When monoclinic TiRb2Cl2Br4 [C2/m, #12] is calculated with DFT-r2SCAN (remark: doubtful), the electron effective mass is 2.70 m0.
When orthorhombic Cu4LaSrSi4 [Cmmm, #65] is calculated with DFT (LDA), the transverse elastic wave velocity in the polycrystal is 3.378 km/s and the Debye temperature from elastic wave velocities is 440.9 K.
When trigonal Ge4PbC3 [P3m1, #156] is calculated with DFT-PBEsol, the elastic constant C33 is 247.5 GPa, the elastic constant C44 is 44.75 GPa, the Poisson's ratio (Voigt–Reuss–Hill average) is 0.295, the polycrystalline longitudinal elastic wave velocity v_l is 4.859 km/s, the transverse elastic wave velocity in the polycrystal is 2.621 km/s and the Debye temperature from elastic wave velocities is 344.6 K.
We ran DFT-PBEsol on tetragonal CuIr2Nb [P4/mmm, #123] and found that its volume per atom is 14 A^3/atom.
When orthorhombic Nb2TaSb3 [Imm2, #44] (at a pressure of 1.5 GPa) is calculated with DFT-PBEsol (remark: without LO-TO splitting), the highest-frequency Γ mode without LO–TO splitting is 250 cm^-1.
We ran DFT-r2SCAN on monoclinic ordered AuGaTe1.5Se0.5 [C2, #5] ((001)-plane biaxial strain: -2.4%) and found that its volume per atom is 28 A^3/atom.
We ran DFT-HSE06 on W2Cr3Si [Amm2] and found that its heat of formation is 0.4 eV atom⁻¹.
We ran DFT-PBEsol on rhombohedral Ga2CaAs2 [R-3m, #166] and found that its elastic constant C44 is 40.13 GPa, its Poisson's ratio (Voigt–Reuss–Hill average) is 0.228, its polycrystalline longitudinal elastic wave velocity v_l is 4.831 km/s, its transverse elastic wave velocity in the polycrystal is 2.867 km/s and its Debye temperature from elastic wave velocities is 334.2 K.
We ran HISS+SOC on monoclinic BiYK2S4 [P2/m, #10] and found that its calculated minimum direct band gap is 2.611 eV, its G_VRH is 28.41 GPa, its E_VRH is 70.57 GPa, its Poisson's ratio (Voigt–Reuss–Hill average) is 0.242, its polycrystalline longitudinal elastic wave velocity v_l is 4.586 km/s and its transverse elastic wave velocity in the polycrystal is 2.676 km/s.
When weberite strontium pyroantimonate (-2.4% biaxial strain parallel to (001), zero out-of-plane strain) is calculated with DFT-r2SCAN (remark: without LO-TO splitting), the highest-frequency Γ mode without LO–TO splitting is 839 cm^-1.
When LaAlSn [P-6m2] is calculated with DFT (LDA), the electronic density of states near the Fermi level (within about 0.2 eV) is 0.205 states/eV per atom.
When KZnSb [P4/nmm] is calculated with DFT (LDA), the heat of formation is -0.4 eV atom⁻¹.